Calculations on Ba2CoTeO6 (space group Fm-3m) with r²SCAN+U yield a Néel temperature of 18 K, a magnetic ordering temperature in the mean-field approximation of 43 K, a Θ_CW of -113 K, a magnon bandwidth W of 14 meV and a maximum spin wave speed c_max of 8.6 km/s. With r²SCAN+rVV10, we obtain for Tl3U2NpS6 (space group C2/m) a magnitude of the U spin magnetic moment with spin-orbit coupling of 2.34 Bohr magnetons and a magnitude of the Np spin magnetic moment with spin-orbit coupling of 3.53 Bohr magnetons. With DFT-r2SCAN, we obtain for Ag₂MgSrGe (space group Imm2) an optical dielectric constant (real part, 633 nm) of -0.80 and an imaginary part of the dielectric function at 633 nm of 15. Calculations on CuBeCr4Se8 (space group F-43m) with r²SCAN+SOC yield an orbital moment per Cu atom (M ∥ a) of 0.005 Bohr magnetons and an orbital moment per Cr atom (M ∥ a) of -0.007 Bohr magnetons.